## Pt2Ni2Cu2Al9 [P3m1]
SG4 results
density of states within about 0.4 eV of the Fermi level: 0.221 states/eV per atom

## V5Ir [Cmmm], (100) slab, thickness t = 8.5 Å
HSEsol results
remark: doubtful: it includes the strain energy of another functional's geometry
surface energy: 3.27 J/m²

## K2MgZrSeS3 [Pm]
DFT (PBEsol) results
electron effective mass: 0.57 electron masses

## BeCd2SeTe2 [I-4m2], (100) surface, 6.4 Å film
DFT (PBEsol) results
theoretical smallest direct gap: 1.427 eV

## Sc2Cu2Zn3 [C2/m], (100) slab, thickness t = 4.2 Å
PET-OMat-S (machine-learned potential) results
surface energy: 1.23 J/m²

## Sn3Ge5Se2Te6 [Cm], neutral Se-on-Sn antisite (site 1 of 3), 48-atom cell
r2SCAN meta-GGA results
mean outward shift of the defect site's first shell of neighbours: 0.069 Å
largest shift of a host atom: 0.246 Å

## CaScCu2Ge2 [P-3m1], neutral copper-on-scandium antisite defect, simulation box of 24 atoms
BEEF-vdW results
density of states within about 0.4 eV of the Fermi level: 0.402 states/eV per atom

## CdHgV2O6 [P1]
HSE06+D3(BJ) results
theoretical band gap: 1.53 eV

## Ag12Zn3Ga [P4/mmm], neutral missing silver atom (site 1 of 5), vs. pure elements, 32 atoms/cell
r²SCAN+SOC results
remark: doubtful: it includes the strain energy of another functional's geometry
formation energy: 0.64 eV

## Fe2Pt [Pnma]
HSE06 hybrid DFT results
density of states within about 0.4 eV of the Fermi level: 0.380 states/eV per atom
spin polarisation near the Fermi level: -38.34 %
largest spin moment on one atom: 3.376 μB

## Y2ZrO5 [C2/c], neutral missing oxygen atom (site 3 of 3), simulation box of 32 atoms
HSE06 hybrid DFT results
theoretical widest gap near the Fermi level: 3.658 eV
theoretical gap between filled and empty levels: 2.217 eV

## In2Ga5Sb7 [Cm]
N12 results
formation energy: -0.10 eV per atom